## F-terminated Si(111) with one F per top-layer Si atom, etch step (*Si)3SiF + FNO(g) → (*Si)2SiF2 + *Si(NO) (FNO breaking the Si-Si back bond), 1.15 nm² surface cell
rev-vdW-DF2//r²SCAN+rVV10 results
remark: r2SCAN+rVV10 missed its lab check on barriers; a lower path may exist; a structure isn't fully relaxed; other bonds change too; the path was followed in a higher electronic state
reverse barrier: 2.32 eV

## amorphous SiO2 with 4.1 OH per nm², reaction O-SiH2(NHtBu)* + H2O → O-SiH2(OH)* + tBuNH2 (co-reactant's ligand exchange; following O-H* + SiH2(NHtBu)2 → O-SiH2(NHtBu)* + tBuNH2; the grafted Si is bonded to one O of the surface), 1.45 nm² cell
ωB97M-V//r²SCAN+rVV10 with a CCSD(T) cluster correction results
remark: r2SCAN+rVV10 missed its lab check on barriers; a higher saddle may lie on the way; one patch of a glass that a learned potential made; the by-product is still bonded
Ea,rev (from adsorbed products): 0.21 eV